Task: estimate the r²SCAN result for the P_{Se} defect (4-fold site) in Fe3Se4 [R-3] (on 1 of 16 sublattice sites).
Answer: density of states within about 0.4 eV of the Fermi energy 0.587 states/eV per atom, spin polarization around the Fermi energy -13.25 %, total magnetic moment per cell 21.65 μB and highest spin moment of any atom 2.102 μB

Task: estimate the r2SCAN+rVV10 result for a neutral Al-on-Ni antisite in Nb2NiAl3 [P63/mmc] (36-atom cell) (remark: doubtful: the average over energy may be far from the value at the Fermi level itself, and can even change the other way).
Answer: density of states within about 0.4 eV of the Fermi energy 0.386 states/eV per atom